DFT results

Task: estimate the HSE06 result for N-site C in ordered Sc0.25Al0.75N (Cm, no. 8) (on the 2a site, fractional coordinates 0.3, 0, 0.29).
Answer: transition level above valence band (+3/+1) 0.88 eV, transition level below conduction band (+3/+1) 4.15 eV, transition level above valence band (+1/0) 0.98 eV, transition level below conduction band (+1/0) 4.05 eV, transition level above valence band (0/-1) 1.61 eV and transition level below conduction band (0/-1) 3.41 eV

Q: What does HSE06 give for the (10-10) surface of BaGdZn3GaO7 (P63mc) (ending in half a plane of O over BaGdZn, from the bulk band edges)?
A: The ionization potential is 6.3 eV.